Calculated properties

| Crystal | Symmetry | Case | Functional | Remark | Surface energy per unit area [J m-2] |
|---|---|---|---|---|---|
| spinel LiTi2O4 | - | (311) facet | r2SCAN meta-GGA | - | 1.27 |
| rhombohedral BiFeO3 | R3c | (10-14) surface | r²SCAN+U | - | 1.02 |
| RuAl6Ge2 | P-62m | (10-10) facet | r2SCAN meta-GGA | - | 0.65 |
| Li2CaNb4O8 | P2/m | (001) facet | r2SCAN meta-GGA | - | 1.10 |
| Ba4PdAs2 | I-42d | (321) facet | r²SCAN+rVV10 | - | 0.68 |
| CaNiGa3 | Pm-3m | (111) facet, non-spin-polarized | r2SCAN meta-GGA | perhaps lowered by a distortion | 0.63 |
| Cd2GaSbS2 | Cmc2_1 | (190) facet | r²SCAN+rVV10 | - | 0.53 |
| Cu2HgSiS4 | I-4 | (100) facet | r2SCAN meta-GGA | - | 0.47 |